When reacted BCl3 (split into BCl2 (on Ru) and Cl (on Ru)) on clean Ru(0001) surface (coverage 0.99 per nm²) is calculated with r2SCAN on r2SCAN+rVV10 geometries (remark: other products may be lower), the work function with the adsorbate present is 4.88 eV.
We ran r2SCAN on r2SCAN+rVV10 geometries on intact adsorbed MeSH on bare W(110) (coverage 0.88 per nm²) (remark: at best metastable, as a reacted form is lower) and found that its work function with the adsorbate present is 4.01 eV.
When reacted SiMeCl3 (split into CH3Cl2Si (on Ir) and Cl (on Ir)) on bare Ir(111) (coverage 0.98 per nm²) is calculated with r2SCAN on r2SCAN+rVV10 geometries (remark: other products may be lower), the work function with the adsorbate present is 5.12 eV.
We ran r2SCAN on r2SCAN+rVV10 geometries on reacted BrF3 (split into Br (on Cu) and 3 × F (on Cu)) on clean Cu(111) surface (coverage 1.14 per nm²) (remark: other products may be lower) and found that its work function with the adsorbate present is 5.49 eV.